First-principles data

PBEsol on HSE06 geometries run on pseudomorphic AlAs on GaAs(001), model's 16 As atoms bonded to two Al and two Ga in the GaAs in a stack (remark: atoms' shifts narrowly missed their lab check; one small model of the interface) finished: mean initial-state As 3d BE shift vs. the mean line inside the GaAs = -0.18 eV, lowest initial-state As 3d BE shift with respect to the average line position in the GaAs interior = -0.20 eV, maximum initial-state As 3d binding energy shift relative to the average line inside the GaAs = -0.16 eV
PBEsol on HSE06 geometries run on In0.5Ga0.5As grown pseudomorphically on InP(001), model's 40 As atoms bonded to two Ga and two In in the In0.5Ga0.5As in a stack (remark: atoms' shifts narrowly missed their lab check; one small model of the interface; the alloy is an ordered stand-in) finished: mean initial-state As 3d BE shift vs. the mean line inside the In0.5Ga0.5As = 0.00 eV, lowest initial-state As 3d BE shift with respect to the average line position in the In0.5Ga0.5As interior = 0.00 eV, maximum initial-state As 3d binding energy shift relative to the average line inside the In0.5Ga0.5As = 0.00 eV
PBEsol on HSE06 geometries run on Al2O3/In0.5Ga0.5As(001) stack (As-terminated substrate), model's 2 As atoms bonded to one As, one Ga, one H and one In in the In0.5Ga0.5As in a stack (remark: atoms' shifts narrowly missed their lab check; one small model of the interface; the alloy is an ordered stand-in) finished: mean initial-state As 3d BE shift vs. the mean line inside the In0.5Ga0.5As = 0.57 eV, lowest initial-state As 3d BE shift with respect to the average line position in the In0.5Ga0.5As interior = 0.53 eV, maximum initial-state As 3d binding energy shift relative to the average line inside the In0.5Ga0.5As = 0.60 eV